DFT results

At the DFT (r2SCAN) level, Ga1 Na3 O5 Si1 (#33) shows a volume per atom of 12.9 Å^3/atom.